Q: What does ωB97X-D3(BJ) give for gaseous Nb(OH)⁺ (quartet, cation of: hydroxoniobium)?
A: The Hirshfeld charge on the Nb atom is 1.02 e, the Hirshfeld charge on the hydroxo ligand is -0.02 e, the Hirshfeld spin population on the Nb atom is 2.99 and the Hirshfeld spin population on the hydroxo ligand is 0.01.

Q: What does r2SCAN + Boltzmann transport with a constant relaxation time give for Hf<sub>4</sub>NiP in P4/mcc (r²SCAN geometry) (remark: this method missed its lab check on Hall coefficients for a constant mean free path; a component's sign depends on the scattering that is assumed)?
A: The ordinary weak-field Hall coefficient at 295 K (negative if electron-like) (field along a) is 0.900 ×10⁻¹⁰ m³/C, the ordinary weak-field Hall coefficient at 295 K (negative if electron-like) (field along c) is -3.97 ×10⁻¹⁰ m³/C and the ordinary weak-field Hall coefficient at 295 K (negative if electron-like) (averaged over directions) is -0.725 ×10⁻¹⁰ m³/C.

Task: estimate the r2SCAN+rVV10 result for an unsupported (110) thin film of polar orthorhombic HfO<sub>2</sub> (space group Pmn21) with a thickness of 5 metal-atom layers (indexed with a = 3.4 Å, b = 5.1 Å, c = 3.8 Å, coverage of 2 H<sub>2</sub>O per 47 Å² on each surface) (remark: the same calculation in HSE06 missed its lab check; sensitive to the arrangement of H; the k-mesh can miss a band edge).
Answer: ionisation energy (from the bulk band edge, face with the higher vacuum level) 6.84 eV and ionisation energy (from the bulk band edge, face with the lower vacuum level) 6.81 eV

Q: What does ωB97X-D3(BJ) give for gaseous SiFI2 (name: fluorodiiodosilyl radical)?
A: The harmonic wavenumber (mode 1 of 6 in ascending order) is 78 cm-1, the harmonic wavenumber (mode 2 of 6 in ascending order) is 178 cm-1, the harmonic wavenumber (mode 3 of 6 in ascending order) is 205 cm-1, the harmonic wavenumber (mode 4 of 6 in ascending order) is 344 cm-1, the harmonic wavenumber (mode 5 of 6 in ascending order) is 448 cm-1 and the harmonic wavenumber (mode 6 of 6 in ascending order) is 882 cm-1.